Computed values

compound & space group & case & method & remark & result \\
\hline
MgO & - & substitutional N on the O site & r2SCAN with HSE06 band edges & the carriers may be the host's own; a charge may not be stable; the host's gap may be too narrow; this method missed its lab check & trap level Et − Ev (+2/+1) 0.37 eV; trap depth Ec − Et (+2/+1) 6.17 eV \\
amorphous InGaZnO4 & - & O atom (neighbours Ga at 1.89 Å (which has 4 O), Zn at 1.95 Å (4 O), In at 2.30 Å (6 O), In at 2.50 Å (5 O); 3.98 Å from the defect) at an O vacancy (charge +2; the missing O was bonded to 3 In and 1 Zn; nearest metals In at 2.1 Å, Zn at 2.2 Å, In at 2.4 Å, In at 2.9 Å and Ga at 3.0 Å) & LAK ΔSCF on r2SCAN geometries & not checked against measurements; a learned potential made the glass; without the cell's charged background, about 0.2 eV higher per unit of positive charge & O 1s binding energy relative to the average for oxygen in the defect-free film 0.25 eV \\
Rh & Fm-3m & unsupported (111) film with a thickness of 1.76 nm, made, 8-atomic-layer slab, ordered O adsorption on the top side at a coverage of 8 × 10¹⁴ atoms/cm² & r2SCAN meta-GGA & magnetic here, unlike the bulk, perhaps spuriously & separation of atomic planes 1 and 2 from the top after relaxation 2.253 Å; separation of atomic planes 2 and 3 from the top after relaxation 2.184 Å; separation of atomic planes 3 and 4 from the top after relaxation 2.199 Å \\
sapphire (Al2O3) & - & H interstitial complexed with an O vacancy, charge -3, C1 symmetry, local vibrational mode: the highest of 3 & r2SCAN meta-GGA & - & deuterium isotopic shift Δν in the harmonic approximation (D substituted for the defect H) -554.4 1/cm; harmonic H/D frequency ratio with the defect's H replaced by D 1.395 \\
SiO2(101) (α-cristobalite, single SiOH: 4.9 nm⁻²) & - & N atom (in C6H18N3Sn; bonded to 2 C and Sn) of the adsorbed product of the step O-H* + Sn(NMe2)4 → O-Sn(NMe2)3* + HNMe2, surface coverage 0.61 nm⁻² & r2SCAN ΔSCF on r2SCAN+rVV10 geometries & its lab check passed, but had no case like this; the product may have lower forms & N 1s BE (vs. E_vac of the adsorbate-free surface, one-point calibration to experiment) 404.20 eV \\
amorphous TiO2 surface with an OH density of 4.1 nm⁻² & - & tetrakis(dimethylamido)hafnium adsorbed, 10 Pa gas pressure, 1.46 nm² cell & transition-state theory on optB88-vdW//r2SCAN+rVV10 & not checked against measurements; one patch of a glass that a learned potential made & log10 of the equilibrium fractional coverage by the intact molecule at 250 °C, ignoring reactions -0.1 \\
atomic H adsorbed on fluorinated monoclinic ZrO2(001), with 7.5 bridging F per nm² & - & coverage of 0.93 nm⁻² & r2SCAN+rVV10 & not checked against measurements & adsorption energy (negative if bound) -1.14 eV; adsorption energy relative to ½ H2 1.19 eV \\
Si(100)-(2×1), with one H on each dimer atom & - & band of the C-H stretch of CH2 bonded to C and N (the lower in wavenumber of 2 such; one mode per cell) at the reacting site after the step Si-H* + Hf(NEtMe)4 → Si-NEtMe* + HfH(NEtMe)3, 1.2 nm² cell & r2SCAN+rVV10 & not checked against measurements; this method's intensities are noisy on Si and Ge, and weak ones by twofold or more; the product may have lower forms & infrared intensity per cell for polarization perpendicular to the surface 0.7 km/mol \\
amorphous gallium zinc oxide with an atomic Ga:Zn ratio of 1:2 & - & Zn atom (bonded to 4 O at 1.89 to 2.04 Å), no defects, quench #1 & r2SCAN with semicore states & such values missed their lab check; a learned potential made the glass & nuclear quadrupole coupling constant C_Q of ⁶⁷Zn 22.4 MHz \\
YNb6Sn6 & P6/mmm & r2SCAN structure & LAK + Boltzmann transport with a constant mean free path & the same calculation in r2SCAN missed its lab check & single-band carrier concentration at 295 K from the absolute value of the mean RH 0.513 ×10²² cm⁻³; μH/λ at 295 K (mean free path λ in nm) 2.46 cm² V⁻¹ s⁻¹ \\
gas-phase electron-impact dissociative ionization SiBrI + e⁻ → I⁺ + SiBr + 2e⁻ & - & - & PBE0-D3(BJ)//ωB97X-D3(BJ) & not checked against measurements & thermochemical threshold Eth(0 K) 13.30 eV \\
amorphous In-Ga-Zn oxide (In:Ga:Zn = 5:1:6) & - & O atom (of a hydroxyl; neighbours Zn at 1.99 Å (which has 4 O), Zn at 2.08 Å (4 O), In at 2.35 Å (6 O); H at 0.971 Å; 0.97 Å from the defect) at interstitial H (charge -1; as a hydroxyl; nearest metals Zn at 2.4 Å, Zn at 2.5 Å, In at 2.7 Å, Zn at 2.9 Å and Zn at 3.3 Å) & r2SCAN ΔSCF & a learned potential made the glass; it may ionize in a larger cell; metals trap two of the electrons, and in HSE06 such forms are almost never as stable as charge +1; without the cell's charged background, about 0.2 eV higher per unit of positive charge & O 1s binding energy relative to the average for oxygen in the defect-free film 2.41 eV \\
Σ7(321)[-111] symmetric tilt GB of CsCl-type RuAl with S replacing Al & - & GB solute coverage = 3.0 atoms nm⁻² & r2SCAN + Landauer transport & this method missed its lab check on pure metals' clean boundaries; may not be converged & solute-induced increase in specific grain boundary resistance -0.050 fΩ m²; AR 1.07 fΩ m²; mean electron reflection probability 59.4 %; Landauer–Büttiker conductance per unit area 0.5562 ×10¹⁵ S/m² \\
gaseous CH2(SiCl3)2 & - & name: bis(trichlorosilyl)methane & binary-encounter-Bethe (BEB) theory on Hartree-Fock orbitals with an ωB97M-V threshold & not checked against measurements & peak position of the electron-impact ionization cross section 72 eV \\
monoclinic Ga2O3 & - & oxygen divacancy, 3-fold Ga-coordinated O site (mean distance 1.87 Å) and 3-fold Ga-coordinated O site (mean distance 1.87 Å), total magnetic moment 1 μB for q = +1 and 0 μB for q = 0, metastable configuration for q = +1 & DD-r2SCAN & one charge is never the lowest (negative U); such values missed their lab check & Eem for electron capture at q = +1 (vertical, if radiative) 1.32 eV; Franck-Condon photoionization energy for electron release from charge 0 4.17 eV \\
otherwise clean Si(001)-2×1, with its top layer of Ge & - & reaction SiCl3* → SiCl2* + Cl* (decomposition of an adsorbed fragment; the group's Cl moves to a surface Ge atom that is two bonds from its site, and its Si atom bonds to a surface Ge atom that is two bonds from its site) at the two atoms of one dimer (Ge-SiCl3 and Ge-Cl), 2.36 nm² cell & r2SCAN+rVV10 & - & TS distance between the Cl and Ge atoms that become bonded 2.24 Å; TS distance between the Si and Ge atoms that become bonded 3.79 Å; TS bond length of the Si–Cl bond that is cleaved 3.72 Å; lower limit of the transition-state imaginary frequency 110 1/cm \\
bare TiN(100) & - & trimethylamine adsorbed, 1.16 nm² cell, gas at 10 Pa & transition-state theory on rev-vdW-DF2//r2SCAN+rVV10 & not checked against measurements & log10 of the equilibrium fractional coverage by the intact molecule at 250 °C, ignoring reactions -4.3 \\
atomic O on the Si-terminated tetragonal WSi2(112) surface & - & 1.2 O atoms per nm², energetically preferred site & RPBE on rescaled rev-vdW-DF2 geometries & the same calculation in rev-vdW-DF2 missed its lab check on pure metals & energy of adsorption per O atom from H2O gas with release of H2 gas (negative for an exothermic process) -0.67 eV \\
clean Cu(111) & - & reaction [C4H9O3P]H* + HfCp(NMe2)3 → [C4H9O3P]Hf(C5H5)(NMe2)2* + HNMe2 (HfCp(NMe2)3 = (cyclopentadienyl)tris(dimethylamido)hafnium) at a full inhibitor layer of butylphosphonic acid (bound by BuPO3H2 → PC4H10O3* + ½ H2; 5.4 per nm²), less one molecule per cell,, 1.48 nm² of surface per supercell & rev-vdW-DF2//r2SCAN+rVV10 & not checked against measurements; the reference layer relaxed to a lower form; the separated products may be too high & ΔEr for non-interacting reactants going to non-interacting products 1.32 eV \\
GaN & - & substitutional Ru on the Ga site, ground-state configuration in each charge state & HSE06 hybrid DFT & not checked against measurements & trap level Et − Ev (+1/0) 2.44 eV; pressure coefficient of the (+1/0) transition level relative to the valence band maximum 4 meV/GPa; ∂(E_CBM − ε(+1/0))/∂P 34 meV/GPa \\
Mo(NH2)Br* → Mo(NH)Br* + H* on the Mo/N-terminated β-Mo2N(001) surface & - & - & harmonic transition-state theory on r2SCAN+rVV10//rev-vdW-DF2 & the same calculation in rev-vdW-DF2 missed its lab check on barriers & log10 kb (s⁻¹ per site, unit coverages) at 300 °C 1.4 \\
RuI2* dissociation to RuI* + I* at the (0001) surface of ruthenium & - & - & RPBE//rev-vdW-DF2 & this method puts whole depositions too far uphill; a pose with a barely broken bond is lower & ΔE of reaction with adsorbates at infinite separation -0.08 eV \\
one nickel atom incorporated on the titanium sublattice of C54-type TiSi2 at 4.7 Å below the silicon-terminated (111) face & - & indices refer to a cell with a < b < c & r2SCAN+rVV10 on rescaled rev-vdW-DF2 geometries & the same calculation in rev-vdW-DF2 missed its lab check on pure metals; the clean surface is partly reconstructed & energy change on replacing one Ti with Ni (solid Ti and ferromagnetic solid Ni reservoirs) 2.24 eV \\
polar o-phase (Pca21) Hf0.5Zr0.5O2 (100) film with 4 layers of metal ions and vacuum on both sides & - & polar axis: c, ordering: alternate Hf and Zr planes, adsorbate loading per face: 2 H2O per 26 Å² & PBEsol on r2SCAN+rVV10 geometries & the same calculation in r2SCAN+rVV10 missed its lab check & surface energy σ (mean of both faces, relative to the crystal and free H2O at 0 K) -0.13 J/m²; total-energy change on adsorption per H2O added to the pristine slab (negative if stabilizing) -1.303 eV \\
gaseous WOI2 & - & name: diiodooxotungsten & ωB97X-D3(BJ) & - & zero-point vibrational energy (ZPVE) 0.115 eV \\
ferroelectric orthorhombic HfO2 & - & H interstitial, charge 0, spin 1/2, about C1 symmetry, nucleus: O with 4 Hf at 2.11 to 2.25 Å, 2.58 Å from the atom with the most spin & HSE06 hybrid DFT & this charge is never the stable one; the electron may be partly the host's own & Fermi contact hyperfine coupling a_iso of ¹⁷O -11.1 MHz; A_dip(¹⁷O) (A∥ = A_iso + 2A_dip) -3.56 MHz; ¹⁷O NQCC -1.33 MHz; asymmetry of the EFG tensor 0.53; integrated spin magnetization in the atom's Voronoi volume 0.034 electrons; s-projected spin magnetization within the atom's PAW sphere 0.001 electrons \\
Li2PtGa & F-43m & - & r2SCAN + Boltzmann transport with electron-phonon scattering & this method missed its lab check & resistivity due to electron-phonon scattering at 295 K 8.53 micro-ohm cm; electron mean free path λ at 295 K, from the ρλ product and the phonon-limited resistivity 10.1 nm \\
dissociative electron attachment to gas-phase NH2Br yielding H⁻ and NHBr & - & - & PBE0-D3(BJ)//ωB97X-D3(BJ) & not checked against measurements & thermochemical threshold Eth(0 K) 3.22 eV \\
amorphous phase of In-Ga-Zn-O with 4:2:3 cation stoichiometry & - & Zn atom (bonded to 5 O; to 4 O without the defect; 3.55 Å from the defect) at an O vacancy (charge +2; the missing O was bonded to 2 In, 1 Ga and 1 Zn; nearest metals Zn at 1.8 Å, Ga at 2.5 Å, In at 2.6 Å, In at 2.7 Å and Zn at 3.5 Å) & r2SCAN meta-GGA & such values missed their lab check; a learned potential made the glass; the structure isn't a minimum in HSE06; the sign means little, as η is near 1 & nuclear quadrupole coupling constant C_Q of ⁶⁷Zn -18.0 MHz; asymmetry ηQ of the quadrupole coupling tensor 0.96 \\
MoH(CO)3/Mo(110) & - & - & r2SCAN+rVV10//rev-vdW-DF2 & the same calculation in rev-vdW-DF2 missed its lab check & formation energy ΔEf with respect to solid molybdenum and gaseous CH4, H2O and H2 2.54 eV \\
extra Ga atom in organosilicate glass (SiCOH) with one methyl group to each Si & - & cell average, taking the minimum-energy configuration from each cell & r2SCAN+rVV10 on r2SCAN geometries & not checked against measurements; the glass is a bond-switching model & trap level Et − Ev (+1/0) 3.90 eV \\
gas-phase dissociative ionization e⁻ + ZnH(iPr) → ZnH + iPr⁺ + 2 e⁻ & - & - & CCSD(T)//ωB97X-D3(BJ) & not checked against measurements & thermochemical threshold Eth(0 K) 10.27 eV \\